formula, case, theory, remark, result
"substrate-free Hf0.5Zr0.5O2 film 5 cation layers thick, cut parallel to the (101) plane of the tetragonal P42/nmc crystal", "uncapped, strained -3% along both in-plane axes, Hf and Zr each occupying every other cation plane, face indexed on a 3.6 × 3.6 × 5.2 Å lattice", one-shot HSE06 on r²SCAN+rVV10 orbitals and geometries, not checked against measurements, "surface energy (mean of both faces, relative to the equally strained crystal) 1.1 J/m2; excess energy over the strain-free bulk monoclinic polymorph (P21/c) 414.3 meV per cation; bulk energy difference ΔE (equally strained parent crystal minus unstrained monoclinic P21/c) 111.4 meV per cation"
a free-standing (101) film of 8 cation layers cut from polar orthorhombic (Pca21) ZrO2, "polar axis c, with 1 × (O replaced by N on the positive face and O replaced by F on the negative face) per 37 Å² cell", HSE06 on r²SCAN+rVV10 geometries, not checked against measurements, "surface energy (mean of both faces, relative to the crystal and free HF and NH3 and H2O at 0 K) 1.7 J/m2; energy relative to the bulk monoclinic (P21/c) phase and free HF and NH3 and H2O at 0 K 541.2 meV per cation; ΔE_bulk of the parent phase relative to the m-phase (P21/c) 62.7 meV per cation; energy change from the bare film (per pair of charges put on the faces, taking up HF and NH3 and giving off H2O, negative if favorable) -0.574 eV; E_vac at the face with positive polarisation charge referenced to E_vac at the face with negative polarisation charge -0.90 eV; ionisation energy minus that of the adsorbate-free film (taken from the bulk valence band edge, mean of both sides) 0.17 eV"
"freestanding HfO2 membrane with (100) faces and 8 cation layers, derived from the polar oIII polymorph (Pca2_1)", "bulk P along [001], 2 surface oxygen per face per 25 Å² cell replaced, each by 2 fluorine atoms", LDA on r²SCAN+rVV10 geometries, not checked against measurements, "surface energy (mean of both faces, relative to the crystal and free HF and H2O at 0 K) -1.1 J/m2; energy above the monoclinic bulk (space group P21/c), with HF and H2O referenced to the free molecules at 0 K -177.7 meV per cation; ΔE_bulk of the parent phase relative to the m-phase (P21/c) 48.6 meV per cation; E(products) − E(reactants) per O replaced by 2 F when the clean slab reacts with HF and liberates H2O -2.415 eV; magnitude of the vacuum-level offset between the two faces 0.00 eV"